First-principles data

r2SCAN predicts that CaMg (Pm-3m, #221) has a magnetization M of 0.00 μB per atom.
r2SCAN predicts that TiNi2 (I4/mmm, #139) has a magnetization M of 0.00 μB per atom.
r2SCAN predicts that WCr22C6 (Fm-3m) has a magnetization M of 0.00 μB per atom.
r2SCAN+U+rVV10 gives mcbirneyite (copper(II) orthovanadate) a magnetization M of 0.00 μB per atom.
r2SCAN gives epsilon-niobium nitride (P6_3/mmc, #194) a magnetization M of 0.00 μB per atom.
r2SCAN+U predicts that Ba3FeSbO7 (I4mm, #107) has a magnetization M of 0.00 μB per atom.
r2SCAN predicts that CaTe (Pm-3m) has a magnetization M of 0.00 μB per atom.
r2SCAN gives A15 V3As (Pm-3n) a magnetization M of 0.00 μB per atom.
r2SCAN predicts that Y2MnCrO6 (P2_1/c, #14) has a magnetization M of 0.00 μB per atom.
r2SCAN predicts that barium metasilicate (P2_1/c, #14) has a magnetization M of 0.00 μB per atom.
r2SCAN predicts that Ni3Sn-type Ni3In has a magnetization M of 0.00 μB per atom.
r2SCAN gives spinel cobalt rhodite a magnetization M of 0.00 μB per atom.